Simulation summary

According to r2SCAN, Zn4MnS5 (space group P3m1, #156) has an energy of formation of -1.00 eV/atom.

At the r2SCAN level, Ba2TeCl2 (space group P-3m1, #164) shows an energy of formation of -2.61 eV/atom.

According to r2SCAN, zircon-type ErCrO4 has an energy of formation of -2.87 eV/atom.

At the r2SCAN level, sodium ditungstate (space group Cmc21, #36) shows an energy of formation of -2.34 eV/atom. In experiments on Na2W2O7 (Cmce), the formation enthalpy is -574.8 kcal/mol (298 K).

According to r2SCAN, Ni3Cu13 (space group Amm2, #38) has an energy of formation of 0.03 eV/atom.

According to r2SCAN, Ni3CdGe2 (space group P6/mmm) has an energy of formation of -0.21 eV/atom.

At the r2SCAN level, V4AlSn (space group Cmmm, #65) shows an energy of formation of -0.20 eV/atom.

At the r2SCAN level, Y2HfO5 (space group Cmcm) shows an energy of formation of -3.82 eV/atom.